DFT results

| Compound | Symmetry | Case | Functional | Density of states within about 0.4 eV of the Fermi level [states/eV per atom] |
|---|---|---|---|---|
| HfVSe4 | P21/m | no spin | MVS | 0.557 |
| C4H9As7 | #11 | - | r2SCAN+D4 | 0.088 |